DFT results

compound; space group; system; theory; remark; result
Zn2MgSSe2; Cm; using the CdZn2SSe2 cell parameters; HSEsol; -; calculated band-gap energy 2.66 eV
TlGeI3; R-3; using the TlSnI3 cell parameters; DFT-PBEsol; -; "average nearest-neighbor distance 2.977 Å; average Ge-site bond length (6 nearest neighbors) 3.074 Å"
MgBa2S2Br2; I4/mmm; -; BLYP+D3(BJ); without LO-TO splitting; maximum zone-center phonon frequency (no LO-TO splitting) 392 cm^-1
Zr-Nb-Cr compound ZrNbCr4; F-43m; -; MACE-MPA-0 (machine-learned potential); -; formation energy per atom -0.05 eV atom⁻¹
Fe-Rh compound Fe2Rh; Fd-3m; -; SevenNet-l3i5 (machine-learned potential); -; formation energy per atom -0.03 eV atom⁻¹
Mg2CaI6 (magnesium calcium iodide); C2/m; -; DFT (LDA); -; direction-averaged hole mass mh (harmonic mean) 0.556 m0
RbCsBr2F2; I4mm; pressurized to 4 GPa; DFT-PBEsol; without LO-TO splitting; maximum zone-center phonon frequency (no LO-TO splitting) 319 cm^-1
Mo2Ti2S5Te3; P3m1; uniaxial [1-100] strain of +2.25%, laterally clamped; HSE12s; -; calculated band-gap energy 0.00 eV
Ga2Hf4CN; P-3m1; using the Ti4Ga2CN cell parameters; DFT-HSE06; -; calculated band-gap energy 0.00 eV
BeAg2SnTe4 (beryllium silver tin telluride); I-42m; -; r2SCAN+rVV10; -; calculated band-gap energy 0.00 eV
RbLiTe (rubidium lithium telluride); P-6m2; -; DFT-PBEsol; -; atomic volume 33.4 Å^3/atom
BaPtSnGe2 (barium platinum tin germanide); Fmm2; -; DFT-r2SCAN; -; atomic volume 23.5 Å^3/atom